a slab model of the antipolar orthorhombic Pbca ZrO2 (010) surface (free-standing, 6 cation layers) (hkl for a 10.1 × 5.3 × 5.1 Å cell, adsorbate-free, in-plane cell optimized, areas quoted as cleaved) was studied in LDA on r²SCAN+rVV10 geometries (remark: not checked against measurements), where its surface energy (mean of both faces) equals 1.82 J/m², its energy relative to the bulk monoclinic (P21/c) phase equals 512.1 meV per cation, its energy of the crystal that it was cut from relative to the bulk monoclinic (P21/c) phase equals 26.4 meV per cation and its magnitude of the difference between its faces' vacuum levels equals 0.00 eV.
Within r²SCAN with HSE06 band edges, C_{Pb} in macedonite (PbTiO3) (remark: a charge may not be stable; the host's gap is unsure) is found to have a transition level above valence band (+2/0) of 2.44 eV, a transition level below conduction band (+2/0) of 0.62 eV, a transition level above valence band (0/-2) of 2.53 eV and a transition level below conduction band (0/-2) of 0.53 eV.
A Ga atom (bonded to 4 O at 1.82 to 1.87 Å; 2.3 Å from the defect's centre; 3.5 Å into the amorphous InGaZnO4 from the interface) at interstitial H (charge +1; 5.0 Å into the amorphous InGaZnO4 from the interface) in a stack of model 2 of the amorphous SiO2/amorphous InGaZnO4 heterostructure was studied in HSE (remark: one small model of the interface; includes a wider rearrangement of the stack), where its intrinsic-atomic-orbital (IAO) charge of Ga (ground state) equals 1.06 e.
Within r²SCAN+rVV10, monoclinic ZrO2 (P21/c) containing V substituents at 12.5% of cation sites, with charge neutrality kept by cation vacancies at 3.12% of cation sites (fully relaxed Zr27V4O64 supercell, one special quasi-random structure) is found to have a mean Bader charge of V of 2.33 e, a mean Bader charge of Zr of 2.68 e and a mean Bader charge of O of -1.28 e.